When F on O's site next to P on Si's site in alpha-quartz SiO2 [P3221] (charge -1, spin 1/2, about C1 symmetry, nucleus: O with 1 Si at 1.61 Å and 1 P at 1.62 Å, 1.62 Å from the atom with the most spin) is calculated with DD-PBE0 on HSE06 geometries (remark: this charge is never the stable one), the isotropic ¹⁷O hyperfine coupling a is -4.37 MHz, the axial ¹⁷O hyperfine coupling b (A∥ = a + 2b) is -3.69 MHz, the quadrupole coupling eQVzz/h of ¹⁷O is -7.49 MHz and the net spin on the atom (in its Voronoi cell) is 0.025 electrons. When the fluorine interstitial next to the hydrogen interstitial in monoclinic HfO₂ [P2₁/c] (charge +1, spin 1/2, about C1 symmetry, nucleus: O with 3 Hf at 2.07 to 2.16 Å and 1 O at 2.23 Å, 2.23 Å from the atom with the most spin) is calculated with DD-PBE0 on HSE06 geometries, the isotropic ¹⁷O hyperfine coupling a is -52.2 MHz, the axial ¹⁷O hyperfine coupling b (A∥ = a + 2b) is -35.2 MHz, the quadrupole coupling eQVzz/h of ¹⁷O is -3.09 MHz and the net spin on the atom (in its Voronoi cell) is 0.209 electrons.